Calculated properties

FScSe [Pmmn, no. 59] by DSH -> calculated bandgap energy 2.50 eV
Sr2Y2O5 [P4/mmm] by LDA (remark: doubtful) -> hole eff. mass (directional harmonic avg.) 1.265 m₀
BaLaFeSnO6 [Pc] by PET-OMat-S (machine-learned potential) (remark: not the ground state) -> K_0 142 GPa
BaO₆Pb₂Ti [P4mm, no. 99] by r2SCAN -> heat of formation -2.24 eV atom⁻¹
Hf₄Ru₅Zn [P4/mmm, no. 123] by vdW-DF3-opt1 -> heat of formation -0.66 eV atom⁻¹
K2CaCl4 [I4/mmm] by PBEsol -> calculated lowest direct band-gap energy E_dir 4.918 eV
CMo₃N₂Nb [Imm2, no. 44] by PBEsol -> average DOS within approximately ±0.2 eV of the Fermi level 0.501 states/eV per atom
HgTe₆Zn₅ [P1, no. 1] by GLLB-SC (remark: doubtful: the gap is so narrow that the bands may be inverted) -> average electron effective mass 0.04 m₀